DFT results

Calculations on Sn at the Σ5 (001) twist grain boundary in fcc Rh (substituting for Rh, 1.38 solute atoms per nm²) with r2SCAN yield a shortest Sn-Rh distance of 2.78 Å, a Bader charge of the Sn solute of 0.83 e and an expansion normal to the boundary, relative to the clean one of 0.04 Å.